Simulation summary

formula  symmetry  method  remark  calculated Eg [eV]
Y5RuSb2  Pnma, orthorhombic  r2SCAN+rVV10  -  0.00
Li2CaPuS4  I-4m2  hybrid DFT (HSE06)  -  1.58
Mg3AsP  P21/m  hybrid DFT (HSE06)  -  2.16
Tl2HgNpBr6  R3, rhombohedral  hybrid DFT (HSE06)  -  2.20
RbK2TlBr4  P2/m, monoclinic  r2SCAN+rVV10  -  4.12
Cs2LiSmBr6  Fm-3m, cubic  r2SCAN+rVV10  4f levels left out  4.47
BaCa2Bi2O7  I4/mmm  hybrid DFT (HSE06)  -  0.00
iron(III) fluoride  R-3, rhombohedral  r2SCAN+U+rVV10  -  3.84
YScN2  R-3m, rhombohedral  hybrid DFT (HSE06)  -  0.95
La2NiPdO6  R-3, rhombohedral  hybrid DFT (HSE06)  -  2.89
Hf3TiFe8  R3m  DFT (r2SCAN)  -  0.00
hexagonal barium zirconium selenide  -  hybrid DFT (HSE06)  -  0.00